DFT results

## hexagonal sodium tin arsenide (NaSnAs) [P63mc]
r2SCAN+rVV10 results
mean electron mass: 0.26 electron masses

## Fe3CoSn8 [P422]
MACE-MPA-0 (machine-learned potential) results
energy of formation: 0.01 eV per atom

## rhombohedral ordered ZnS0.2Te0.8 [R3m]
DFT (PBEsol) results
energy of formation: -0.44 eV per atom

## tetragonal lithium yttrium selenide (LiYSe2) [P4/mmm]
r2SCAN meta-GGA results
density: 4.574 g/cm³
mean distance to the nearest neighbour: 2.771 Å
lattice constant a: 4.078 Å
lattice constant c: 5.542 Å
mean distance from the Se site to its 6 nearest neighbours: 2.846 Å

## hexagonal AgGeSb [P63mc], in the NaGeSb lattice
WC results
density of states within about 0.2 eV of the Fermi level: 0.342 states/eV per atom

## rhombohedral CdAlSbS [R3m]
DFT (PBEsol) results
remark: without LO-TO splitting
top optical phonon: 406 cm⁻¹

## cubic vanadium palladium antimonide (V6PdSb) [Pm-3]
WC results
density of states within about 0.2 eV of the Fermi level: 1.574 states/eV per atom
spin polarisation near the Fermi level: -2.28 %
largest spin moment on one atom: 0.265 μB

## CsLiCdSe2 [I-4m2]
r2SCAN meta-GGA results
volume: 28.8 Å³ per atom